Simulation summary

gaseous BrO2, name: bromine dioxide
functional: ωB97M-V//ωB97X-D3(BJ)
remark: not checked against measurements; spin-contaminated
vertical ionization energy: 10.55 eV
adiabatic ionization energy: 10.53 eV

gaseous TeMe, name: methyltellurium
functional: B2GP-PLYP-D3(BJ)//ωB97X-D3(BJ)
remark: not checked against measurements
vertical ionization energy: 8.29 eV
adiabatic ionization energy: 8.30 eV
vertical electron affinity: 1.57 eV
adiabatic electron affinity: 1.60 eV
anion vertical detachment energy: 1.62 eV

gaseous W(O)H2, name: dihydridooxotungsten
functional: B2GP-PLYP-D3(BJ)//ωB97X-D3(BJ)
remark: not checked against measurements
vertical ionization energy: 9.43 eV
adiabatic ionization energy: 8.23 eV
vertical electron affinity: 1.23 eV

gaseous SiFClBrI, name: bromochlorofluoroiodosilane
functional: ωB97M-V//ωB97X-D3(BJ)
vertical ionization energy: 10.19 eV
adiabatic ionization energy: 9.94 eV

gaseous C2F5CH2OH, name: 2,2,3,3,3-pentafluoro-1-propanol
functional: B2GP-PLYP-D3(BJ)//ωB97X-D3(BJ)
vertical ionization energy: 11.76 eV
adiabatic ionization energy: 10.89 eV

gaseous Sn(nBu)Cl3, name: butyltrichlorotin
functional: B2GP-PLYP-D3(BJ)//ωB97X-D3(BJ)
remark: not checked against measurements
vertical ionization energy: 10.55 eV
adiabatic ionization energy: 9.77 eV
vertical electron affinity: 0.29 eV
adiabatic electron affinity: 1.71 eV
anion vertical detachment energy: 3.17 eV

gaseous TeH(SMe), name: hydrido(methanethiolato)tellurium
functional: ωB97M-V//ωB97X-D3(BJ)
remark: not checked against measurements
vertical ionization energy: 8.63 eV
adiabatic ionization energy: 8.09 eV
adiabatic electron affinity: 0.82 eV
anion vertical detachment energy: 1.78 eV

gaseous FeBr, name: iron monobromide
functional: PBE0-D3(BJ)//ωB97X-D3(BJ)
remark: not checked against measurements; a ground state's spin is unsure
vertical ionization energy: 7.97 eV
adiabatic ionization energy: 7.83 eV
vertical electron affinity: 1.55 eV
adiabatic electron affinity: 1.59 eV

gaseous Si(nPr)Cl, name: chloro(propyl)silicon
functional: ωB97M-V//ωB97X-D3(BJ)
remark: not checked against measurements
vertical ionization energy: 8.63 eV
adiabatic ionization energy: 8.18 eV
vertical electron affinity: 0.53 eV
anion vertical detachment energy: 0.97 eV

gaseous InMe2(OSiMe3), name: dimethyl(trimethylsiloxo)indium
functional: r2SCAN-D4//ωB97X-D3(BJ)
remark: not checked against measurements
vertical ionization energy: 8.52 eV
adiabatic ionization energy: 8.20 eV
adiabatic electron affinity: 0.81 eV
anion vertical detachment energy: 1.66 eV

gaseous AlF2I, name: difluoroiodoaluminium
functional: r2SCAN-D4//ωB97X-D3(BJ)
remark: this method's mean absolute error is over its lab check's limit
vertical ionization energy: 10.54 eV

gaseous InF3(thf), name: trifluoro(tetrahydrofuran)indium
functional: r2SCAN-D4//ωB97X-D3(BJ)
remark: not checked against measurements
vertical ionization energy: 10.72 eV
adiabatic ionization energy (the cation is rearranged): 9.45 eV
vertical electron affinity: 0.30 eV
adiabatic electron affinity (the anion is in loosely held pieces): 1.63 eV
anion vertical detachment energy (the anion is in loosely held pieces): 3.80 eV

gaseous WCl5(OEt), name: pentachloro(ethoxo)tungsten
functional: r2SCAN-D4//ωB97X-D3(BJ)
remark: not checked against measurements
vertical ionization energy: 9.99 eV
vertical electron affinity: 3.11 eV
adiabatic electron affinity: 3.38 eV
anion vertical detachment energy: 3.47 eV

gaseous Mo(CO)(PMe3), name: carbonyl(trimethylphosphine)molybdenum
functional: r2SCAN-D4//ωB97X-D3(BJ)
remark: not checked against measurements
vertical ionization energy: 6.06 eV
adiabatic ionization energy: 5.71 eV
vertical electron affinity: 0.55 eV

gaseous SiOCl2, name: dichlorooxosilicon
functional: ωB97M-V//ωB97X-D3(BJ)
vertical ionization energy: 11.19 eV
adiabatic ionization energy: 10.60 eV

gaseous SiH4, name: silane
functional: CCSD(T)//ωB97X-D3(BJ)
vertical ionization energy: 12.81 eV

gaseous BMe2(AsH3), name: (arsine)dimethylboron
functional: CCSD(T)//ωB97X-D3(BJ)
remark: not checked against measurements; the neutral has a lower form
vertical ionization energy: 5.83 eV
adiabatic ionization energy: 5.37 eV
adiabatic electron affinity (the anion is rearranged): 3.51 eV

gaseous SiH3(tBu), name: (tert-butyl)silane
functional: ωB97M-V//ωB97X-D3(BJ)
remark: not checked against measurements
vertical ionization energy: 9.95 eV
adiabatic ionization energy: 8.96 eV

gaseous MoCpF, name: (cyclopentadienyl)fluoromolybdenum
functional: CCSD(T)//ωB97X-D3(BJ)
remark: not checked against measurements
vertical ionization energy: 6.83 eV
adiabatic ionization energy: 6.69 eV
vertical electron affinity: 0.63 eV
adiabatic electron affinity: 0.70 eV
anion vertical detachment energy: 0.70 eV

gaseous Se(SH), name: (sulfanyl)selenium
functional: PBE0-D3(BJ)//ωB97X-D3(BJ)
remark: not checked against measurements
vertical ionization energy: 9.09 eV
vertical electron affinity: 1.72 eV
adiabatic electron affinity: 1.85 eV
anion vertical detachment energy: 1.95 eV

gaseous BF(NH3), name: amminefluoroboron
functional: B2GP-PLYP-D3(BJ)//ωB97X-D3(BJ)
remark: not checked against measurements
vertical ionization energy: 9.50 eV
adiabatic ionization energy: 7.00 eV

gaseous RhH, name: rhodium monohydride
functional: PBE0-D3(BJ)//ωB97X-D3(BJ)
remark: not checked against measurements
vertical ionization energy: 8.56 eV
adiabatic ionization energy: 8.54 eV
vertical electron affinity: 0.79 eV
adiabatic electron affinity: 0.80 eV
anion vertical detachment energy: 0.79 eV

gaseous MoO2(NMe2)2, name: bis(dimethylamido)dioxomolybdenum
functional: PBE0-D3(BJ)//ωB97X-D3(BJ)
remark: not checked against measurements
vertical ionization energy: 8.01 eV
adiabatic ionization energy: 7.79 eV
adiabatic electron affinity: 0.93 eV
anion vertical detachment energy: 1.76 eV

gaseous TaCl4(O2CH), name: tetrachloro(formato)tantalum
functional: r2SCAN-D4//ωB97X-D3(BJ)
remark: not checked against measurements
vertical ionization energy: 10.51 eV
adiabatic ionization energy: 10.06 eV
vertical electron affinity: 2.06 eV
adiabatic electron affinity: 2.31 eV
anion vertical detachment energy: 2.56 eV